First-principles data

| Compound | Symmetry | Method | Magnetic moment [μB per atom] |
|---|---|---|---|
| Hf2SiSe | P6_3/mmc, hexagonal | PBEsol | 0.00 |